Simulation summary

Mg3Ca4 (R-3, rhombohedral) by r2SCAN → average QTAIM atomic volume of Ca 19.5 Å^3, average QTAIM atomic volume of Mg 50.6 Å^3